First-principles data

[DFT-r2SCAN] Y₃Os₂Au (P4/mmm): density of electronic states g(E) within roughly 0.2 eV on either side of the Fermi level = 0.415 states/eV per atom